## BiSn$_{3}$Zn$_{4}$Ba$_{2}$ in P-4m2
DFT (r2SCAN) results
⟨q$_{Bader}$⟩(Ba): 1.27 e
⟨q$_{Bader}$⟩(Zn): -0.07 e
⟨q$_{Bader}$⟩(Sn): -0.59 e
⟨q$_{Bader}$⟩(Bi): -0.48 e

## Ga$_{6}$Ag$_{8}$Mg in R-3
DFT (r2SCAN) results
⟨q$_{Bader}$⟩(Mg): 1.53 e
⟨q$_{Bader}$⟩(Ag): -0.30 e
⟨q$_{Bader}$⟩(Ga): 0.15 e

## ScY$_{2}$Te$_{3}$ in Immm
r2SCAN+rVV10 results
⟨q$_{Bader}$⟩(Y): 1.62 e
⟨q$_{Bader}$⟩(Sc): 1.50 e
⟨q$_{Bader}$⟩(Te): -1.58 e

## ReMg$_{3}$N$_{4}$ in Pmn2$_{1}$
DFT (r2SCAN) results
⟨q$_{Bader}$⟩(Mg): 1.70 e
⟨q$_{Bader}$⟩(Re): 2.11 e
⟨q$_{Bader}$⟩(N): -1.80 e

## BaO$_{4}$ in C2
DFT (r2SCAN) results
⟨q$_{Bader}$⟩(Ba): 1.66 e
⟨q$_{Bader}$⟩(O): -0.42 e

## Y3GeO7 in C2221
DFT (r2SCAN) results
⟨q$_{Bader}$⟩(Y): 2.24 e
⟨q$_{Bader}$⟩(Ge): 2.54 e
⟨q$_{Bader}$⟩(O): -1.32 e

## InCrTaO6 in P42nm
r2SCAN+U results
⟨q$_{Bader}$⟩(In): 2.03 e
⟨q$_{Bader}$⟩(Cr): 2.13 e
⟨q$_{Bader}$⟩(Ta): 3.04 e
⟨q$_{Bader}$⟩(O): -1.20 e

## Ru$_{2}$Ta$_{2}$Zr in Cmcm
DFT (r2SCAN) results
⟨q$_{Bader}$⟩(Zr): 1.46 e
⟨q$_{Bader}$⟩(Ta): 0.66 e
⟨q$_{Bader}$⟩(Ru): -1.39 e

## Ru$_{3}$Nd$_{2}$Ge$_{5}$ in Ibam
DFT (r2SCAN) results
⟨q$_{Bader}$⟩(Nd): 1.57 e
⟨q$_{Bader}$⟩(Ru): -0.68 e
⟨q$_{Bader}$⟩(Ge): -0.22 e

## Ir$_{2}$LaSi$_{2}$N in I4/mmm
DFT (r2SCAN) results
⟨q$_{Bader}$⟩(La): 1.78 e
⟨q$_{Bader}$⟩(Ir): -1.74 e
⟨q$_{Bader}$⟩(Si): 2.00 e
⟨q$_{Bader}$⟩(N): -2.31 e

## Ag$_{2}$NaICl$_{6}$ in P1
r2SCAN+rVV10 results
⟨q$_{Bader}$⟩(Na): 0.88 e
⟨q$_{Bader}$⟩(Ag): 0.64 e
⟨q$_{Bader}$⟩(I): 1.08 e
⟨q$_{Bader}$⟩(Cl): -0.54 e

## Tl$_{2}$CsSbCl$_{6}$ in R3
r2SCAN+rVV10 results
⟨q$_{Bader}$⟩(Cs): 0.87 e
⟨q$_{Bader}$⟩(Tl): 0.76 e
⟨q$_{Bader}$⟩(Sb): 1.71 e
⟨q$_{Bader}$⟩(Cl): -0.68 e

## FeYBC in P4/nmm
DFT (r2SCAN) results
⟨q$_{Bader}$⟩(Y): 1.87 e
⟨q$_{Bader}$⟩(Fe): 0.17 e
⟨q$_{Bader}$⟩(B): 0.25 e
⟨q$_{Bader}$⟩(C): -2.28 e

## Ba2UTiS6 in C2/m
r2SCAN+rVV10 results
⟨q$_{Bader}$⟩(Ba): 1.54 e
⟨q$_{Bader}$⟩(U): 2.10 e
⟨q$_{Bader}$⟩(Ti): 1.81 e
⟨q$_{Bader}$⟩(S): -1.16 e

## Pt9Ga3B4 in P-62c
DFT (r2SCAN) results
⟨q$_{Bader}$⟩(Pt): -0.46 e
⟨q$_{Bader}$⟩(Ga): 0.90 e
⟨q$_{Bader}$⟩(B): 0.35 e

## HfScN$_{2}$ in R-3m
DFT (r2SCAN) results
⟨q$_{Bader}$⟩(Sc): 1.77 e
⟨q$_{Bader}$⟩(Hf): 2.16 e
⟨q$_{Bader}$⟩(N): -1.97 e

## RaSnB$_{2}$O$_{6}$ in R-3
DFT (r2SCAN) results
⟨q$_{Bader}$⟩(Ra): 1.72 e
⟨q$_{Bader}$⟩(Sn): 2.70 e
⟨q$_{Bader}$⟩(B): 2.42 e
⟨q$_{Bader}$⟩(O): -1.54 e

## Tl2CaFeCl6 in P21/c
r2SCAN+U+rVV10 results
⟨q$_{Bader}$⟩(Tl): 0.77 e
⟨q$_{Bader}$⟩(Ca): 1.59 e
⟨q$_{Bader}$⟩(Fe): 1.39 e
⟨q$_{Bader}$⟩(Cl): -0.75 e

## Ti$_{5}$Si$_{4}$ in P4$_{1}$2$_{1}$2
DFT (r2SCAN) results
⟨q$_{Bader}$⟩(Ti): 1.23 e
⟨q$_{Bader}$⟩(Si): -1.54 e

## AuRhSr$_{6}$ in C2/m
r2SCAN+rVV10 results
⟨q$_{Bader}$⟩(Sr): 0.85 e
⟨q$_{Bader}$⟩(Rh): -2.91 e
⟨q$_{Bader}$⟩(Au): -2.19 e

## TaTlOI$_{4}$ in C2
r2SCAN+rVV10 results
⟨q$_{Bader}$⟩(Tl): 0.61 e
⟨q$_{Bader}$⟩(Ta): 2.34 e
⟨q$_{Bader}$⟩(O): -1.18 e
⟨q$_{Bader}$⟩(I): -0.44 e

## Al$_{2}$CuIr$_{2}$Ti$_{2}$Mg in P-4m2
DFT (r2SCAN) results
⟨q$_{Bader}$⟩(Mg): 1.56 e
⟨q$_{Bader}$⟩(Ti): 1.38 e
⟨q$_{Bader}$⟩(Ir): -3.56 e
⟨q$_{Bader}$⟩(Cu): -0.49 e
⟨q$_{Bader}$⟩(Al): 1.64 e

## Au$_{2}$Mg$_{5}$ in Ibam
DFT (r2SCAN) results
⟨q$_{Bader}$⟩(Mg): 1.48 e
⟨q$_{Bader}$⟩(Au): -3.70 e

## Ba$_{8}$As$_{5}$S in I-4
r2SCAN+rVV10 results
⟨q$_{Bader}$⟩(Ba): 1.28 e
⟨q$_{Bader}$⟩(As): -1.76 e
⟨q$_{Bader}$⟩(S): -1.49 e

## RaP$_{2}$F$_{12}$ in P1
r2SCAN+rVV10 results
⟨q$_{Bader}$⟩(Ra): 1.83 e
⟨q$_{Bader}$⟩(P): 3.99 e
⟨q$_{Bader}$⟩(F): -0.82 e

## Pd$_{5}$ScTe in P4/mmm
DFT (r2SCAN) results
⟨q$_{Bader}$⟩(Sc): 1.68 e
⟨q$_{Bader}$⟩(Pd): -0.38 e
⟨q$_{Bader}$⟩(Te): 0.21 e

## CuTl$_{2}$F$_{4}$ in I4/mmm
r2SCAN+U results
⟨q$_{Bader}$⟩(Tl): 0.87 e
⟨q$_{Bader}$⟩(Cu): 1.42 e
⟨q$_{Bader}$⟩(F): -0.79 e

## WSeS in P-3m1
r2SCAN+rVV10 results
⟨q$_{Bader}$⟩(W): 1.32 e
⟨q$_{Bader}$⟩(Se): -0.57 e
⟨q$_{Bader}$⟩(S): -0.74 e

## TlAgCaF6 in P42nm
DFT (r2SCAN) results
⟨q$_{Bader}$⟩(Tl): 1.94 e
⟨q$_{Bader}$⟩(Ag): 0.82 e
⟨q$_{Bader}$⟩(Ca): 1.70 e
⟨q$_{Bader}$⟩(F): -0.74 e

## Y2CoP in Amm2
DFT (r2SCAN) results
⟨q$_{Bader}$⟩(Y): 1.56 e
⟨q$_{Bader}$⟩(Co): -1.31 e
⟨q$_{Bader}$⟩(P): -1.81 e

## In$_{4}$PdY in Cmcm
DFT (r2SCAN) results
⟨q$_{Bader}$⟩(Y): 1.62 e
⟨q$_{Bader}$⟩(Pd): -1.10 e
⟨q$_{Bader}$⟩(In): -0.13 e

## GaCs$_{2}$H$_{3}$P$_{4}$O$_{14}$ in P2$_{1}$/c
DFT (r2SCAN) results
⟨q$_{Bader}$⟩(Cs): 0.93 e
⟨q$_{Bader}$⟩(Ga): 2.13 e
⟨q$_{Bader}$⟩(H): 0.67 e
⟨q$_{Bader}$⟩(P): 3.88 e
⟨q$_{Bader}$⟩(O): -1.54 e